Calculated properties

PET-MAD-S 1.6 (machine-learned potential) run on YTiP2 (R-3m) finished: elastic stiffness c44 = 87.40 GPa, Hill-averaged Poisson ratio = 0.241, speed of sound (longitudinal, polycrystalline) = 6.561 km s⁻¹, isotropic aggregate VS = 3.833 km s⁻¹, θD from elastic constants = 475.6 K
MACE-MPA-0 (machine-learned potential) run on ZrMoZn6 (P4/mmm) finished: elastic stiffness c44 = 27.81 GPa, Hill-averaged Poisson ratio = 0.360, speed of sound (longitudinal, polycrystalline) = 4.428 km s⁻¹, isotropic aggregate VS = 2.069 km s⁻¹, θD from elastic constants = 275.8 K
MACE-MPA-0 (machine-learned potential) run on GePb3 (I-42d) finished: elastic stiffness c44 = 8.87 GPa, Hill-averaged Poisson ratio = 0.398, speed of sound (longitudinal, polycrystalline) = 2.196 km s⁻¹, isotropic aggregate VS = 0.904 km s⁻¹, θD from elastic constants = 91.26 K
MACE-MPA-0 (machine-learned potential) run on NbV2C2 (R-3m) finished: elastic stiffness c44 = 84.88 GPa, Hill-averaged Poisson ratio = 0.289, speed of sound (longitudinal, polycrystalline) = 7.630 km s⁻¹, isotropic aggregate VS = 4.153 km s⁻¹, θD from elastic constants = 617.6 K
PET-OMAD-S (machine-learned potential) run on CdVPd2 (P4/mmm) finished: elastic stiffness c44 = 78.45 GPa, Hill-averaged Poisson ratio = 0.334, speed of sound (longitudinal, polycrystalline) = 4.857 km s⁻¹, isotropic aggregate VS = 2.426 km s⁻¹, θD from elastic constants = 327.9 K
PET-MAD-S 1.6 (machine-learned potential) run on IrCuAl6 (P4/mmm) finished: elastic stiffness c44 = 53.12 GPa, Hill-averaged Poisson ratio = 0.301, speed of sound (longitudinal, polycrystalline) = 5.789 km s⁻¹, isotropic aggregate VS = 3.091 km s⁻¹, θD from elastic constants = 424.4 K
PET-OMat-S+D3(BJ) (machine-learned potential) run on MgLuNS (P4/mmm) finished: elastic stiffness c44 = 65.21 GPa, Hill-averaged Poisson ratio = 0.214, speed of sound (longitudinal, polycrystalline) = 5.999 km s⁻¹, isotropic aggregate VS = 3.620 km s⁻¹, θD from elastic constants = 480.9 K
PET-MAD-S 1.6 (machine-learned potential) run on Cu3Ir (I4/mmm) finished: elastic stiffness c44 = 105.9 GPa, Hill-averaged Poisson ratio = 0.341, speed of sound (longitudinal, polycrystalline) = 4.657 km s⁻¹, isotropic aggregate VS = 2.288 km s⁻¹, θD from elastic constants = 331.6 K
GGA-PBEsol run on Li4AuCl3 (Pm-3m) finished: elastic stiffness c44 = 18.80 GPa, Hill-averaged Poisson ratio = 0.242, speed of sound (longitudinal, polycrystalline) = 3.890 km s⁻¹, isotropic aggregate VS = 2.269 km s⁻¹, θD from elastic constants = 290.7 K
SevenNet-l3i5 (machine-learned potential) run on barium tetrafluorostannate (P4/mmm) finished: elastic stiffness c44 = 14.48 GPa, Hill-averaged Poisson ratio = 0.348, speed of sound (longitudinal, polycrystalline) = 4.218 km s⁻¹, isotropic aggregate VS = 2.038 km s⁻¹, θD from elastic constants = 257.1 K
MACE-MPA-0+D3(BJ) (machine-learned potential) run on HfPt3S6Se2 (P3m1) finished: elastic stiffness c44 = 15.06 GPa, Hill-averaged Poisson ratio = 0.281
PET-OMat-S (machine-learned potential) run on LaAuGa6 (P4/mmm) finished: elastic stiffness c44 = 40.43 GPa, Hill-averaged Poisson ratio = 0.325, speed of sound (longitudinal, polycrystalline) = 3.700 km s⁻¹, isotropic aggregate VS = 1.885 km s⁻¹, θD from elastic constants = 230.1 K
SevenNet-0 (machine-learned potential) run on Nb3W2V (P4/mmm) finished: elastic stiffness c44 = 23.20 GPa, Hill-averaged Poisson ratio = 0.431, speed of sound (longitudinal, polycrystalline) = 4.819 km s⁻¹, isotropic aggregate VS = 1.675 km s⁻¹, θD from elastic constants = 222.0 K
GGA-PBEsol run on sodium gallium hydride (F-43m) finished: elastic stiffness c44 = 10.29 GPa, Hill-averaged Poisson ratio = 0.239, speed of sound (longitudinal, polycrystalline) = 3.587 km s⁻¹, isotropic aggregate VS = 2.099 km s⁻¹, θD from elastic constants = 296.1 K
PET-OMAD-S (machine-learned potential) run on Cd2SnSiAs4 (I-4) finished: elastic stiffness c44 = 34.08 GPa, Hill-averaged Poisson ratio = 0.307, speed of sound (longitudinal, polycrystalline) = 4.149 km s⁻¹, isotropic aggregate VS = 2.189 km s⁻¹, θD from elastic constants = 246.5 K
SevenNet-0 (machine-learned potential) run on Rb2SeI4 (I4/mmm) finished: elastic stiffness c44 = 3.67 GPa, Hill-averaged Poisson ratio = 0.310, speed of sound (longitudinal, polycrystalline) = 1.757 km s⁻¹, isotropic aggregate VS = 0.921 km s⁻¹, θD from elastic constants = 83.69 K
SevenNet-l3i5 (machine-learned potential) run on Sc2Co3Ir (R-3m) finished: elastic stiffness c44 = 37.98 GPa, Hill-averaged Poisson ratio = 0.366, speed of sound (longitudinal, polycrystalline) = 4.975 km s⁻¹, isotropic aggregate VS = 2.287 km s⁻¹, θD from elastic constants = 314.5 K
PET-MAD-S 1.6+D3(BJ) (machine-learned potential) run on ScGaAl2N4 (P-42m) finished: elastic stiffness c44 = 126.3 GPa, Hill-averaged Poisson ratio = 0.293, speed of sound (longitudinal, polycrystalline) = 8.645 km s⁻¹, isotropic aggregate VS = 4.677 km s⁻¹, θD from elastic constants = 688.0 K
SevenNet-l3i5 (machine-learned potential) run on Pt2Cu3 (R-3m) finished: elastic stiffness c44 = 50.50 GPa, Hill-averaged Poisson ratio = 0.353, speed of sound (longitudinal, polycrystalline) = 4.361 km s⁻¹, isotropic aggregate VS = 2.077 km s⁻¹, θD from elastic constants = 291.2 K
SevenNet-l3i5 (machine-learned potential) run on AgTlGeBr6 (P312) finished: elastic stiffness c44 = 4.87 GPa, Hill-averaged Poisson ratio = 0.392, speed of sound (longitudinal, polycrystalline) = 1.950 km s⁻¹, isotropic aggregate VS = 0.823 km s⁻¹, θD from elastic constants = 85.17 K
PET-MAD-S 1.6 (machine-learned potential) run on LaPt4Ag (P-6m2) finished: elastic stiffness c44 = 51.88 GPa, Hill-averaged Poisson ratio = 0.325, speed of sound (longitudinal, polycrystalline) = 4.032 km s⁻¹, isotropic aggregate VS = 2.052 km s⁻¹, θD from elastic constants = 256.7 K
PET-OMAD-S (machine-learned potential) run on ordered HgS0.5Se0.5 (P63mc) finished: elastic stiffness c44 = 12.20 GPa, Hill-averaged Poisson ratio = 0.379, speed of sound (longitudinal, polycrystalline) = 3.022 km s⁻¹, isotropic aggregate VS = 1.333 km s⁻¹, θD from elastic constants = 149.3 K
MACE-MPA-0 (machine-learned potential) run on Ge4SnC3 (P3m1) finished: elastic stiffness c44 = 27.67 GPa, Hill-averaged Poisson ratio = 0.311, speed of sound (longitudinal, polycrystalline) = 4.525 km s⁻¹, isotropic aggregate VS = 2.371 km s⁻¹, θD from elastic constants = 311.9 K
Stillinger-Weber (force field) run on HgZn5S4Te2 (R3) finished: elastic stiffness c44 = 28.16 GPa, Hill-averaged Poisson ratio = 0.330, speed of sound (longitudinal, polycrystalline) = 4.931 km s⁻¹, isotropic aggregate VS = 2.486 km s⁻¹, θD from elastic constants = 288.9 K